First-principles data

amorphous C60Si40 at 2.815 g/cm³ | r²SCAN+rVV10 (remark: a learned potential made the glass; this method failed its lab check; its conductivities tend to be low) | κAF(100 K) 0.533 W/(m K) | κAF(150 K) 0.858 W/(m K) | κAF(200 K) 1.09 W/(m K) | κAF(250 K) 1.25 W/(m K) | κAF(400 K) 1.49 W/(m K) | κAF(500 K) 1.56 W/(m K)
non-crystalline Se | r²SCAN+rVV10 (remark: a learned potential made the glass; this method failed its lab check; its conductivities tend to be low) | κAF(600 K) 0.133 W/(m K)
non-crystalline Ta0.35Ti0.07Te0.58Ox | r²SCAN+rVV10 (remark: a learned potential made the glass; this method failed its lab check; its conductivities tend to be low) | κAF(100 K) 0.301 W/(m K) | κAF(150 K) 0.397 W/(m K) | κAF(200 K) 0.465 W/(m K) | κAF(250 K) 0.515 W/(m K) | κAF(400 K) 0.598 W/(m K) | κAF(500 K) 0.625 W/(m K)
non-crystalline As–Se (22 at.% As and 78 at.% Se) | r²SCAN+rVV10 (remark: a learned potential made the glass; this method failed its lab check; its conductivities tend to be low) | κAF(600 K) 0.138 W/(m K)